Simulation summary

compound; space group; case; functional; remark; activation energy for diffusion with a frozen-in vacancy concentration [eV]
Ni2Al3; P-3m1; Ge migration by the vacancy mechanism, starting from Ge on Ni's site and a vacancy of Ni, whose lowest pair has Ge moved to Al's site; PBEsol on r2SCAN geometries; "the same calculation in r2SCAN missed its lab check; an upper bound"; 2.54
C1 Ta1; Fm-3m, No. 225; Hf diffusion via vacancies, on Ta's site, paired with a vacancy of Ta; RPBE on r2SCAN geometries; the same calculation in r2SCAN missed its lab check; 5.37
TaN; P-62m; Rh migration by the vacancy mechanism, on Ta's site, paired with a vacancy of Ta; PBEsol on r2SCAN geometries; "the same calculation in r2SCAN missed its lab check; may not be converged with the cell's size"; 3.64
Ni1 Si2; Fm-3m, No. 225; Cr diffusion via vacancies, on Ni's site, paired with a vacancy of Ni; DFT (r2SCAN); this method missed its lab check; 3.41
Ni2 Si1; Pnma, No. 62; Cu diffusion via vacancies, on Ni's site, paired with a vacancy of Ni, axes b < a < c; RPBE on r2SCAN geometries; the same calculation in r2SCAN missed its lab check; 0.98
Al1 Sc1; Pm-3m, No. 221; Be diffusion via vacancies, on Sc's site, paired with a vacancy of Sc; PBEsol on r2SCAN geometries; "the same calculation in r2SCAN missed its lab check; the whole cell distorts, so it may depend on the cell's size; may not be converged with the cell's size; an upper bound"; 1.44
Al3 Ti1; I4/mmm, No. 139; Mn diffusion via vacancies, starting from Mn on Al's site and a vacancy of Al, whose lowest pair has Mn moved to Ti's site; optB86b-vdW on r2SCAN geometries; "the same calculation in r2SCAN missed its lab check; a lower, disordered structure isn't counted; an upper bound"; 0.69
OsAl; Pm-3m; Na migration by the vacancy mechanism, on Al's site, paired with a vacancy of Al; DFT (r2SCAN); "this method missed its lab check; a lower, disordered structure isn't counted"; 2.93